First-principles data

orthorhombic CaMn$_{2}$O$_{4}$ (Cmcm, No. 63) by r²SCAN+U -> distance to the next valence band of its spin 0.00 eV